DFT results

crystal & symmetry & method & reflectance (450 nm) [%] & reflectance (550 nm) [%] & reflectance (633 nm) [%] & reflectance (650 nm) [%] \\
\hline
La₆PtGa₂ & P-62m & r2SCAN & 57 & 61 & 61 & 62 \\
Y₄Pd₅Pt & C2/m & r2SCAN & 46 & 46 & 53 & 54 \\
HfZrRhIr & F-43m & r2SCAN & 33 & 31 & 52 & 57 \\
MgPdCuAu & Pmmm & r2SCAN & 54 & 61 & 70 & 71 \\
Zr₂ZnIn & P4/mmm & r2SCAN & 48 & 47 & 45 & 46 \\
CaYAgSn & F-43m & r2SCAN & 53 & 43 & 46 & 45 \\
SrLaSn₆ & R-3m & r2SCAN & 65 & 70 & 71 & 72 \\
Y₂Pd₃AuAl₄ & P-4m2 & r2SCAN & 45 & 61 & 72 & 73 \\